## Ni5Cu6 [C2/m]
DFT (r2SCAN) results
bulk modulus: 186 GPa

## Ti3Sn7O20 [Cmmm]
DFT (r2SCAN) results
bulk modulus: 216 GPa

## VZnGa [P4/nmm]
DFT (r2SCAN) results
bulk modulus: 97 GPa

## C4H14Br2N2 [P21/c]
r2SCAN+rVV10 results
bulk modulus: 16 GPa

## WMn2Pt9 [P4/mmm]
DFT (r2SCAN) results
bulk modulus: 244 GPa

## Pd6In2P [P-62m]
DFT (r2SCAN) results
bulk modulus: 150 GPa

## Sr2Au4ZnAl3 [P-4m2]
DFT (r2SCAN) results
bulk modulus: 80 GPa

## LaAu4Al8Si [P4mm]
DFT (r2SCAN) results
bulk modulus: 112 GPa

## TiRh3 [Pm-3m]
DFT (r2SCAN) results
bulk modulus: 253 GPa

## MnAlIrO6 [P-31c]
r2SCAN+U results
bulk modulus: 164 GPa

## C13H10BrNO2 [P-1]
r2SCAN+rVV10 results
bulk modulus: 12 GPa

## cubic double perovskite Ba2GdNbO6
DFT (r2SCAN) results
bulk modulus: 145 GPa